Computed values

PET-OMAD-S (machine-learned potential) gives hcp Mg an elastic constant C44 of 18.27 GPa, a highest zone-centre vibration of the computed cell of 250.5 cm⁻¹, a Poisson's ratio (Hill average) of 0.266, a longitudinal speed of sound in a polycrystal of 5.853 km/s, a transverse speed of sound in a polycrystal of 3.303 km/s and an elastic Debye temperature of 388.0 K. Measurements on it find a C44 of 16.5 GPa (single crystal), a Poisson's ratio of 0.279 (polycrystal, ultrasonic sound velocities), a longitudinal speed of sound of 5.77 km/s (drawn, annealed), a transverse speed of sound of 3.1 km/s (293 K) and a Debye temperature of 405 K (hcp).

rVV10 predicts that Ta2MoN3 in P-6 has a density of states within about 0.2 eV of the Fermi level of 0.453 states/eV per atom.